Simulation summary

CdSnO2 in P1, neutral Sn vacancy (V_Sn) (site 1 of 3), 24-atom supercell by rev-vdW-DF2 => total magnetization of the cell 0.091 Bohr magnetons, largest local magnetic moment (spin contribution) 0.011 Bohr magnetons